First-principles data

rutile GeO2 (P4_2/mnm), substitutional Os impurity at the Ge site (Os_{Ge}), charge 0, spin 1, about D2h symmetry, nucleus: Ge with 6 O at 1.86 to 1.93 Å, 2.93 Å from the atom with the most spin, mean of 2 alike by PBEsol on HSE06 geometries => e²qQ/h of ⁷³Ge -22.2 MHz, spin-up minus spin-down electron count in the atom's Voronoi cell -0.002 electrons